First-principles data

formula; theory; remark; reaction threshold energy from thermochemistry at 0 K [eV]
gas-phase DEA reaction e⁻ + RhBr → Rh⁻ + Br; B2GP-PLYP-D3(BJ)//ωB97X-D3(BJ); "not checked against measurements; includes a large, rough spin-orbit shift; an atom's spin-orbit lowering may be too small"; 2.09
the gas-phase dissociative ionization e⁻ + RuF(CO)3 → Ru(CO)3⁺ + F + 2 e⁻; PBE0-D3(BJ)//ωB97X-D3(BJ); not checked against measurements; 11.60